First-principles data

| formula | case | functional | remark | ν̃_harm [1/cm] |
|---|---|---|---|---|
| α-cristobalite SiO2(101) surface with 4.9 single silanol groups per nm² | band of the antisymmetric In-C stretch of CH3 bonded to In (one mode per cell) at the reacting site after the step Hf-O-H* + InMe3 → Hf-O-InMe2* + CH4 (earlier: HfCl4 binds at O-H and loses Cl as HCl, then H2O replaces the grafted group's Cl with OH, releasing HCl (three times)), 1.6 nm² cell | rev-vdW-DF2 | such values missed their lab check in r2SCAN+rVV10; the product may have lower forms | 519 |